With PBE0-D3(BJ)//ωB97X-D3(BJ), we obtain for the F-loss channel forming GeBr2⁻ in DEA to gaseous GeFBr2 (remark: not checked against measurements) a thermochemical threshold energy at 0 K of 1.58 eV. Calculations on an ordered alloy with Ga on 1 of 8 In sites in InP (space group F-43m) (neutral In7GaP8 cell of symmetry F-43m, in shear on (111) along [11-2], other stresses relaxed) with r²SCAN yield a true shear stress (at 21% shear strain) of 3.98 GPa, a true shear stress (at 24.5% shear strain) of 4.31 GPa, a true shear stress (at 28% shear strain) of 4.57 GPa, a true shear stress (at 31.5% shear strain) of 4.78 GPa, a true shear stress (at 35% shear strain) of 4.92 GPa and a true shear stress (at 38.5% shear strain) of 4.96 GPa. Calculations on the etch step (*O)SiCl3 + HCl(g) + H2O(g) → *OH + H2O(g) + SiCl4(g) (HCl breaking the last Si-O back bond, with H2O as the proton's relay; once the site has reacted with 1 HCl) on α-quartz SiO2(0001) with 9.7 geminal silanols per nm² (1.44 nm² cell) with r²SCAN+rVV10 (remark: not checked against measurements) yield a reaction energy (from the separated reactants to the separated products) of 0.09 eV, a reaction energy (from the separated reactants to the adsorbed products, before desorption) of -0.67 eV and a desorption energy of both gaseous products of 0.76 eV. With ωB97M-V//ωB97X-D3(BJ), we obtain for the C2H3F + H⁻ channel of DEA to gaseous CH3CHF (parent molecule: 1-fluoroethyl radical) (remark: not checked against measurements) a thermochemical threshold energy at 0 K of 0.77 eV. With r²SCAN-D4//ωB97X-D3(BJ), we obtain for the gas-phase dissociative ionization e⁻ + MoO(OMe)2 → Mo(OMe)2 + O⁺ + 2 e⁻ (remark: not checked against measurements; a ground state's spin is unsure) a thermochemical threshold energy at 0 K of 20.82 eV. Calculations on an O atom (bonded to 1 In, 1 Ga and 1 Zn; 3.88 Å from the defect) at an O vacancy (charge +2; the missing O was bonded to 2 In and 1 Ga; nearest metals In at 2.2 Å, Ga at 2.3 Å, Zn at 2.8 Å and In at 3.3 Å) in low-density non-crystalline InGaZnO4 (mass density 4.75 g/cm³) with r²SCAN (remark: such values missed their lab check; a learned potential made the glass; includes a lasting rearrangement of the glass) yield a quadrupole coupling C_Q of ¹⁷O of 4.44 MHz and a field-gradient asymmetry η of 0.27. With r²SCAN + harmonic transition-state theory, we obtain for regular O site near the interface between amorphous InGaZn4O7 and amorphous Al2O3 on top of it (5.1 Å into the amorphous Al2O3 from interface 2, total charge +1, reaction: O-H → H on another O, sought towards the channel's middle) (remark: one path at one site in one model; only H's modes are counted; no tunnelling; not checked against measurements) a kinetic isotope effect on the forward rate, hydrogen over deuterium (at 125 °C) of 2.8 and a kinetic isotope effect on the forward rate, hydrogen over deuterium (at 400 °C) of 2.0. Calculations on fluorine substituting for oxygen in amorphous indium gallium zinc oxide (In:Ga:Zn = 1:3:2) (at an O site originally bonded to Ga at 1.79 Å, Zn at 1.94 Å, Zn at 2.10 Å, In at 2.41 Å) with r²SCAN (remark: a learned potential made the glass; not checked against measurements; one site in one model; the ion has left its site, so it's more like an interstitial near a neutral vacancy) yield a transition level below conduction band (+1/-1) of -0.54 eV. Calculations on Si on Te's site in alpha-GeTe (space group R3m) with r²SCAN+rVV10 yield a Bader charge of the Si atom (defect charge -2) of -0.23 e. Calculations on the gas-phase dissociative ionization e⁻ + Rh(thd)(CO)2 → Rh(CO)2⁺ + thd + 2 e⁻ (thd: 2,2,6,6-tetramethyl-3,5-heptanedionato) with PBE0-D3(BJ)//ωB97X-D3(BJ) (remark: not checked against measurements; a ground state's spin is unsure) yield a thermochemical threshold energy at 0 K of 12.02 eV. With scalar-relativistic r²SCAN, we obtain for a pair of neutral Kr and Lu atoms in vacuum (lowest electronic state found, positive if the Lu end is positive) a dipole moment (0.35 Å apart) of -1.42 D, a dipole moment (0.4 Å apart) of 0.76 D, a dipole moment (0.45 Å apart) of 2.88 D, a dipole moment (0.5 Å apart) of 0.92 D, a dipole moment (0.6 Å apart) of -2.44 D and a dipole moment (0.7 Å apart) of -2.64 D. Calculations on monoclinic ZrO2 of space group P21/c doped with La (6.25% of cation sites) and Ti (3.12% of cation sites), compensated by vacancies on 1.56% of O sites (stress-free, one quasi-random Zr29La2TiO63 cell) with r²SCAN+rVV10 yield a density of 5.801 g/cm³ and an effective polar phonon frequency of 332 cm-1. Calculations on a Cl atom (in Cl3MoO; bonded to Mo; Cl-Mo 2.29 Å) of reacted MoOCl4 (split into Cl3MoO (on O and Ti) and Cl (on Ti)) on pristine (101) facet of anatase TiO2 (coverage 0.86 per nm²) with PBEsol ΔSCF on r²SCAN+rVV10 geometries (remark: not checked against measurements; other products may be lower) yield a core-level Cl 2p3/2 binding-energy shift (relative to Cl bonded to Mo in gaseous MoOCl4) of -1.66 eV. With r²SCAN ΔSCF on r²SCAN+rVV10 geometries, we obtain for a C atom (bonded to N and 3 C) of gaseous tert-butylamine (tBuNH2) (isolated molecule) a core-level C 1s binding energy (from the vacuum level, calibrated to one measured line) of 291.48 eV, a core-level C 1s binding-energy shift (relative to C bonded to 4 H in gaseous CH4) of 0.64 eV, an initial-state part of the C 1s shift (relative to C bonded to 4 H in gaseous CH4) of 1.59 eV and a final-state (screening) part of the C 1s shift (relative to C bonded to 4 H in gaseous CH4) of -0.95 eV. With harmonic transition-state theory on RPBE//rev-vdW-DF2, we obtain for the elementary step CH3CHC* + * → CH2CHC* + H* on Ru(10-15) a log10 of the forward rate constant in s⁻¹ (200 °C) of 12.3, a log10 of the forward rate constant in s⁻¹ (300 °C) of 12.4, a log10 of the forward rate constant in s⁻¹ (400 °C) of 12.5 and a log10 of the backward rate constant in s⁻¹ (300 °C, per site at unit coverages) of 7.7. With r²SCAN+rVV10, we obtain for a surface Ir atom (bonded to 9 Ir, and to N of the adsorbate; 1.2 Å below the adsorbate-free surface's top heavy atom) beside adsorbed atomic N on 0.25 ML O(fcc)/Ir(111)-(2×2) (coverage 0.98 per nm²) a shortest bond length Ir-Ir of 2.70 Å, a longest bond length Ir-Ir of 2.79 Å and a bond length Ir-N (to the adsorbate) of 1.92 Å. Calculations on an O atom (bonded to 2 In and 2 Ga; 3.27 Å from the defect) at an O vacancy (charge 0; the missing O was bonded to 1 In, 2 Ga and 1 Zn; nearest metals In at 1.4 Å, Ga at 1.8 Å, Zn at 2.5 Å, Ga at 2.5 Å and Ga at 3.5 Å) in amorphous In-Ga-Zn oxide (In:Ga:Zn = 1:2:1) with LAK on r²SCAN geometries (remark: such values missed their lab check; a learned potential made the glass) yield a quadrupole coupling C_Q of ¹⁷O of -2.38 MHz. Calculations on the Cl-loss channel forming Al(OH)2⁻ in DEA to gaseous AlCl(OH)2 with ωB97M-V//ωB97X-D3(BJ) (remark: not checked against measurements) yield a thermochemical threshold energy at 0 K of 3.68 eV. With scalar-relativistic CCSD(T), we obtain for an isolated pair of neutral Mg and Mn atoms (lowest electronic state found, relative to the separate atoms) (remark: not checked against measurements; less sure, as one determinant describes the pair poorly) an interaction energy (0.8 Å apart) of 149.2 eV, an interaction energy (1.2 Å apart) of 27.42 eV, an interaction energy (1.3 Å apart) of 19.28 eV, an interaction energy (1.4 Å apart) of 13.78 eV, an interaction energy (1.5 Å apart) of 10.23 eV and an interaction energy (1.6 Å apart) of 7.876 eV. With RPBE + a Boltzmann size-effect model, we obtain for Ta2AlC MAX phase (space group P63/mmc, No. 194) (averaged over orientations, single crystal with fully diffuse surfaces) (remark: not checked against measurements; its bulk resistivity comes from a calculation that missed its lab check) a square-wire resistivity at 295 K (5 nm wide) of 72.4 μΩ cm, a square-wire resistivity at 295 K (10 nm wide) of 48.1 μΩ cm, a square-wire resistivity at 295 K (20 nm wide) of 35.8 μΩ cm and a square-wire resistivity at 295 K (50 nm wide) of 28.7 μΩ cm. With rev-vdW-DF2//r²SCAN+rVV10, we obtain for the reaction 1/2 N2(g) → N(surface) on initially clean Cu(110) after adsorption of 5.6 N atoms per nm² (0.72 nm² cell) (remark: r2SCAN+rVV10 missed its lab check; a rebuilt layer, which a real surface needn't reach) a mean reaction energy (from zero up to this coverage) of 0.59 eV and a mean reaction energy (from 2.8 per nm² up to this coverage) of 0.36 eV. Calculations on one H2 molecule in hydrogenated amorphous silicon carbide (SiC:H) with 42% H (modelled as Si40C44H60) (at one cell's lowest site, centred 2.3 Å from the nearest atom of the undisturbed glass, closest contact H to H 2.07 Å) with r²SCAN on r²SCAN+rVV10 geometries (remark: not checked against measurements; the glass is a bond-switching model) yield a solution energy (from the free gas, negative if bound) of 0.00 eV. With r²SCAN, we obtain for complex of one oxygen vacancy and 2 fluorine atoms near the a-SiO2/a-InGaZnO4 interface (0.7 Å into the amorphous InGaZnO4 from interface 2) (remark: one site in one model; a lower structure may be missing; includes a wider rearrangement of the stack; not checked against measurements) a binding energy (positive if bound) relative to 2 separate atoms of interstitial F 3.8 Å into the amorphous SiO2 (Fermi level at the VBM of amorphous InGaZnO4) of 3.54 eV. Calculations on an As dangling bond (backed by one As, one Ga and one In) with added H near the interface of Al2O3 on As-terminated In0.5Ga0.5As(001) (0.9 Å into the In0.5Ga0.5As from interface 1, the upper As-terminated (001) face of In0.5Ga0.5As against Al2O3) with HSE06 (remark: one site in one model; the carrier is trapped on other atoms nearby; a lower structure may be missing; not checked against measurements) yield a binding energy (positive if bound) relative to a free H atom (charge 0 before and after) of 2.85 eV and a binding energy (positive if bound) relative to a free H atom (Fermi level at the VBM of In0.5Ga0.5As) of 2.85 eV.